compound  symmetry  system  theory  remark  result
Mg2SiO4  P-3m1  substitutional Pt impurity at the Mg site (site 2 of 2), 1 out of 12  DFT-PBEsol  -  total spin magnetic moment of the cell 2 Bohr magnetons; highest spin magnetic moment among all atomic sites 1.213 Bohr magnetons
Al4SrO7  C2/c  substitutional Na impurity at the Al site (site 1 of 2), 1 out of 8  rMGGAC  -  total spin magnetic moment of the cell 2 Bohr magnetons; highest spin magnetic moment among all atomic sites 0.688 Bohr magnetons
K2PbCr2O8  R-3m  neutral O vacancy (site 2 of 2), 26-atom cell  DFT (LDA)  -  total spin magnetic moment of the cell 1.994 Bohr magnetons; highest spin magnetic moment among all atomic sites 1.503 Bohr magnetons
BeZnS2  Pna21  neutral Be vacancy, 32-atom cell  DFT-r2SCAN  -  total spin magnetic moment of the cell 1.904 Bohr magnetons; highest spin magnetic moment among all atomic sites 0.244 Bohr magnetons
AuScCaTe3  P21/m  substitutional Mn impurity at the Sc site, 1 out of 4  DFT-r2SCAN  doubtful: the moment doesn't fit the electron count, so bands are partly filled on this k-mesh  total spin magnetic moment of the cell 4.667 Bohr magnetons; highest spin magnetic moment among all atomic sites 4.476 Bohr magnetons
Al2Ga2NP3  P3m1  substitutional C impurity at the P site (next to 1 Al and 3 Ga), 16.7% C doping  HISS  doubtful  total spin magnetic moment of the cell 0.500 Bohr magnetons; highest spin magnetic moment among all atomic sites 0.289 Bohr magnetons
TaOCl2Br  C2/m  substitutional Te impurity at the Cl site (2-fold site), 1 out of 12  PBEsol+SOC  -  total spin magnetic moment of the cell 0.938 Bohr magnetons; highest spin magnetic moment among all atomic sites 0.421 Bohr magnetons; highest atom-resolved orbital moment mL in absolute value 0.014 Bohr magnetons
NaZnSO4F  C2/c  N substituting for O (site 2 of 2), 1 in 16  DFT-r2SCAN  -  total spin magnetic moment of the cell 1 Bohr magnetons; highest spin magnetic moment among all atomic sites 0.530 Bohr magnetons
Rb2OsF2Cl4  C2/m  neutral Rb interstitial, 36-atom cell  r2SCAN+D3(BJ)-ATM  -  total spin magnetic moment of the cell 7 Bohr magnetons; highest spin magnetic moment among all atomic sites 1.059 Bohr magnetons
NiCsF3  R3m  substitutional Sb impurity at the Ni site (site 1 of 2), 1 out of 6  DFT-PBEsol  doubtful: the moment doesn't fit the electron count, so bands are partly filled on this k-mesh  total spin magnetic moment of the cell 1.996 Bohr magnetons; highest spin magnetic moment among all atomic sites 1.643 Bohr magnetons
AgCoF4  P2/m  Zn substituting for Co, 1 in 4  vdW-DF-cx  -  total spin magnetic moment of the cell 3.044 Bohr magnetons; highest spin magnetic moment among all atomic sites 2.940 Bohr magnetons
Ruddlesden-Popper TiSr2O4  -  substitutional Br impurity at the O site (next to 1 Ti), 1 out of 20  r2SCAN+D3(BJ)-ATM  doubtful  total spin magnetic moment of the cell 0.111 Bohr magnetons; highest spin magnetic moment among all atomic sites 0.018 Bohr magnetons
MnGa2Se4  I-4  Ag substituting for Mn, 1 in 5  LDA+U  doubtful: the moment doesn't fit the electron count, so bands are partly filled on this k-mesh  total spin magnetic moment of the cell 19.37 Bohr magnetons; highest spin magnetic moment among all atomic sites 4.509 Bohr magnetons
LiNaTe  P-62m  substitutional Bi impurity at the Te site (next to 6 Li and 3 Na), 5.56% Bi doping  DFT-PBEsol  -  total spin magnetic moment of the cell 1 Bohr magnetons; highest spin magnetic moment among all atomic sites 0.285 Bohr magnetons
Fe3Ge  Pm-3m  Li substituting for Ge, 1 in 8  r2SCAN+rVV10  doubtful  total spin magnetic moment of the cell 60.46 Bohr magnetons
AlScYN3  P3m1  neutral vacant N site (site 2 of 6), 48-atom supercell  DFT-PBEsol  doubtful  total spin magnetic moment of the cell 0.125 Bohr magnetons; highest spin magnetic moment among all atomic sites 0.006 Bohr magnetons
Na4FeO3  Cc  neutral Fe interstitial, 48-atom cell  DFT-PBEsol  -  total spin magnetic moment of the cell 26 Bohr magnetons; highest spin magnetic moment among all atomic sites 3.112 Bohr magnetons
wurtzite MgSe  -  substitutional Ga impurity at the Mg site, 1 out of 24  DFT-PBEsol  doubtful: the moment doesn't fit the electron count, so bands are partly filled on this k-mesh  total spin magnetic moment of the cell 0.750 Bohr magnetons; highest spin magnetic moment among all atomic sites 0.186 Bohr magnetons
cubic double perovskite NbAlSr2O6  -  substitutional Pt impurity at the Nb site, 1 out of 4  WC  -  total spin magnetic moment of the cell 1 Bohr magnetons; highest spin magnetic moment among all atomic sites 0.285 Bohr magnetons
AlGaInP3  Cc  neutral vacant Al site, 36-atom supercell  DFT-r2SCAN  -  total spin magnetic moment of the cell 1 Bohr magnetons; highest spin magnetic moment among all atomic sites 0.315 Bohr magnetons
CsNa2TaS4  I-42m  Pb substituting for Na, 1 in 8  DFT (LDA)  -  total spin magnetic moment of the cell 1 Bohr magnetons; highest spin magnetic moment among all atomic sites 0.155 Bohr magnetons
LiSc2NbO6  R3  W substituting for Nb, 1 in 4  PBEsol+U  -  total spin magnetic moment of the cell 1 Bohr magnetons
AlCr3FeMgO8  R3m  neutral H at an interstitial site, 28-atom supercell  DFT-r2SCAN  not the ground state  total spin magnetic moment of the cell 25 Bohr magnetons; highest spin magnetic moment among all atomic sites 3.237 Bohr magnetons
beta-InSe  -  substitutional W impurity at the In site, 1 out of 16  r2SCAN+D3(BJ)  doubtful: the moment doesn't fit the electron count, so bands are partly filled on this k-mesh  total spin magnetic moment of the cell 1.151 Bohr magnetons; highest spin magnetic moment among all atomic sites 0.877 Bohr magnetons
InSc4YN6  P3m1  neutral vacant Sc site (site 1 of 4), 36-atom supercell  DFT-r2SCAN  doubtful: the moment doesn't fit the electron count, so bands are partly filled on this k-mesh  total spin magnetic moment of the cell 2.2 Bohr magnetons; highest spin magnetic moment among all atomic sites 0.478 Bohr magnetons
ZrV2MnO6  R3  substitutional Mg impurity at the vanadium site (site 1 of 2), 1 out of 8  DFT-r2SCAN  -  total spin magnetic moment of the cell 7 Bohr magnetons; highest spin magnetic moment among all atomic sites 4.270 Bohr magnetons
Li2RbSbBr6  R-3  substitutional Sn impurity at the Sb site, 1 out of 4  DFT-PBEsol  -  total spin magnetic moment of the cell 1 Bohr magnetons; highest spin magnetic moment among all atomic sites 0.254 Bohr magnetons
Sn4Cu3CaO12  Im-3  substitutional Se impurity at the O site, 1 out of 24  r2SCAN+D3(BJ)  -  total spin magnetic moment of the cell 6 Bohr magnetons; highest spin magnetic moment among all atomic sites 0.681 Bohr magnetons
Mg2Ge3O8  P63mc  substitutional Cu impurity at the Mg site (4-fold site), 1 out of 4  r2SCAN+D3(BJ)-ATM  -  total spin magnetic moment of the cell 1 Bohr magnetons; highest spin magnetic moment among all atomic sites 0.649 Bohr magnetons
Sn2Hf2S3Se5  P3m1  substitutional Bi impurity at the Se site (site 3 of 5), 1 out of 15  HSE06+D3(BJ)  doubtful  total spin magnetic moment of the cell 0.000 Bohr magnetons; highest spin magnetic moment among all atomic sites 0.000 Bohr magnetons
TiInTl2Cl6  R-3  substitutional Pt impurity at the Ti site, 1 out of 4  PBEsol+U  doubtful  total spin magnetic moment of the cell 1.907 Bohr magnetons
RhInF6  R-3  substitutional Ru impurity at the Rh site, 1 out of 4  DFT-PBEsol  -  total spin magnetic moment of the cell 1 Bohr magnetons; highest spin magnetic moment among all atomic sites 0.630 Bohr magnetons